crystal & space group & theory & mean atomic volume [Å³ per atom] \\
\hline
Bi3Ge6HfO18 & P1, no. 1 & r2SCAN & 15.0 \\